DFT results

Re2PS4I2(012) (space group P-1) | r2SCAN+rVV10 | surface formation energy: 0.36 J/m²
Cd2TeSe(110) (space group I-42d) | r2SCAN+rVV10 | surface formation energy: 0.41 J/m²
HgZn2AsI3(100) (space group Pmm2), alt. termination | r2SCAN+rVV10 | surface formation energy: 0.30 J/m²
Sc2RhIr(100) (space group P4/mmm) | DFT-PBEsol | surface formation energy: 1.96 J/m²
Sr2LaAlO5(11-1) (space group P21/c) | DFT-r2SCAN | surface formation energy: 1.08 J/m²
ScAuSi(331) (space group F-43m) | DFT-r2SCAN (remark: may be polar) | surface formation energy: 1.03 J/m²
TaPdPt2 (space group P21/m), (100) surface | DFT-r2SCAN | surface formation energy: 2.04 J/m²
MoZn2(10-11) (space group P63/mmc) | DFT-r2SCAN | surface formation energy: 2.13 J/m²